First-principles data

1. SnGe (space group P-6m2), -1.5% uniaxial strain along [0001]: GGA-PBEsol average DOS within approximately ±0.2 eV of the Fermi level 0.050 states/eV per atom, strain-induced change in total energy 2.255 meV/atom, uniaxial stress σ (positive in tension) -1.702 GPa
2. CuTi2 (space group P2_1/m): OFR2 average DOS within approximately ±0.2 eV of the Fermi level 1.123 states/eV per atom